Q: What does PBEsol+DMFT give for a neutral Se-on-V antisite (site 1 of 3) in V5Se8 (C2/m) (26-atom cell)?
A: The largest long-lived d-shell local moment in the paramagnetic state is 1.971 μB and the highest instantaneous on-site magnetic moment of the d electrons is 2.438 μB.

Q: What does PBEsol+DMFT give for SnFeNbLi (F$\bar{4}$3m)?
A: The largest long-lived d-shell local moment in the paramagnetic state is 0.000 μB and the highest instantaneous on-site magnetic moment of the d electrons is 1.747 μB.